Calculated properties

Calculations on a film, in (110) orientation, of ZrAuGa (about 13 Å thick, with Al for the outermost Ga) with LDA yield a theoretical band gap of 0.0 eV.